bare Cu(111), H2O adsorbed on a full inhibitor layer of 1,2,4-triazole (bound by triazole → C2H2N3* + ½ H2; 5.4 per nm²), 1.48 nm² cell by optB88-vdW//r2SCAN+rVV10 (remark: r2SCAN+rVV10 missed its lab check on layers' densities and losses; includes a rearrangement of the surface) -> energy of molecular adsorption, with negative values meaning bound -0.20 eV
bare TiN(100), dicobalt hexacarbonyl tert-butylacetylene adsorbed on a full inhibitor layer of butanethiol (bound by BuSH → C4H9S* + ½ H2; 5.6 per nm²), 1.78 nm² cell by rev-vdW-DF2//r2SCAN+rVV10 (remark: not checked against measurements; its electronic state is in doubt; the reference layer relaxed to a lower form) -> energy of molecular adsorption, with negative values meaning bound -0.51 eV
amorphous HfO2 film surface with an areal OH density of 6.7/nm², tetrakis(dimethylamido)hafnium adsorbed on a full inhibitor layer of dichlorodimethylsilane (bound by SiMe2Cl2 + H* → SiC2H6Cl* + HCl; 3.3 per nm²), 1.19 nm² cell by rev-vdW-DF2//r2SCAN+rVV10 (remark: not checked against measurements; one patch of a glass that a learned potential made) -> energy of molecular adsorption, with negative values meaning bound -0.57 eV
bare W(110), MoCl5 adsorbed on a full inhibitor layer of CF3C2H4SH (bound by CF3C2H4SH → C3H4SF3* + ½ H2; 6.1 per nm²), 1.48 nm² cell by r2SCAN+rVV10 (remark: not checked against measurements) -> energy of molecular adsorption, with negative values meaning bound -0.39 eV
clean ruthenium (0001) surface, H2O adsorbed on a full inhibitor layer of methanesulfonic acid (bound by MeSO3H → CH3SO3* + ½ H2; 5.7 per nm²), 1.57 nm² cell by RPBE//r2SCAN+rVV10 (remark: r2SCAN+rVV10 missed its lab check on layers' densities and losses; the reference surface relaxed to a lower form) -> energy of molecular adsorption, with negative values meaning bound -0.31 eV
amorphous SiO2 film surface with an areal OH density of 4.1/nm², bis(ethylcyclopentadienyl)ruthenium adsorbed on a full inhibitor layer of phenol (bound by phenol + OH* → C6H5O* + H2O; 4.1 per nm²), 1.45 nm² cell by ωB97M-V//r2SCAN+rVV10 (remark: not checked against measurements; one patch of a glass that a learned potential made; the slab has a lower form) -> energy of molecular adsorption, with negative values meaning bound -1.08 eV
amorphous Si3N4 with 4.3 NH2 and 4.3 NH per nm², carrying the product of N-H* + MoCp2H2 → N-MoH2(C5H5)* + CpH, H2 adsorbed, 1.16 nm² cell by ωB97M-V//r2SCAN+rVV10 (remark: not checked against measurements; includes a rearrangement of the surface; one patch of a glass that a learned potential made; the slab has a lower form) -> energy of molecular adsorption, with negative values meaning bound -0.14 eV